Calculated properties

With r2SCAN meta-GGA, we obtain for GdAuGe in P6_3mc a formation energy of -0.9 eV/atom.
With r2SCAN meta-GGA, we obtain for Na2Ru3O8 in C2/m a magnetic moment of 0.0 μB/atom.